| crystal | space group | system | theory | remark | result |
|---|---|---|---|---|---|
| Co2OS | P-6m2 | - | DFT-PBE | - | Fermi velocity averaged over the Fermi surface 1.854 10⁵ m/s |
| CdSeTeZn | R3m | - | DFT (r2SCAN) | - | lowest zone-centre optic mode frequency (negative when imaginary) 39.66 cm-1 |
| TiPtS2Se2 | P2/m | on the lattice of SnPtS2Se2 | PBE+D3(BJ) | - | nearest-neighbor distance averaged over all atoms 2.484 angstrom; avg. NN distance at the Ti site (6 neighbors) 2.532 angstrom |
| Ba2ErNi4O8 | Cmmm | - | PBE+U | - | volume per atom 13.8 Å3/atom |
| Sn2SSe | Pmm2 | - | vdW-DF-C09 | - | volume per atom 26.0 Å3/atom |
| PbSiSn2 | P-4m2 | - | DFT-PBEsol | - | bulk modulus 45 GPa |
| N4Sc3Ti | Pm-3m | - | DFT-PBE | doubtful: it includes the strain energy of another functional's geometry | formation enthalpy -1.84 eV atom⁻¹ |
| HfO4S4W3 | Cmmm | - | DFT-PBE | - | lattice parameter a 6.986 angstrom; cell length b 8.566 angstrom; lattice parameter c 6.108 angstrom; volumetric mass density 8.379 g cm⁻³; nearest-neighbor distance averaged over all atoms 2.169 angstrom |
| Ge3Sn | P-4m2 | -2.4% uniaxial strain along [110] | DFT-PBE | - | theoretical E_gap 0.00 eV |
| NaO6Si2Y | P4/mmm | - | SevenNet-l3i5 (machine-learned potential) | - | volume per atom 9.3 Å3/atom |
| CN2TiW2 | P-6m2 | - | PET-OMat-S (machine-learned potential) | - | stiffness matrix element C44 204.4 GPa; isotropic Poisson ratio (VRH) 0.216; polycrystalline P-wave velocity 7.236 km/s; shear sound speed (polycrystalline) 4.357 km/s; θD^el 660.1 K |
| B3GaSb4 | Amm2 | - | DFT (r2SCAN) | - | bulk modulus 84 GPa |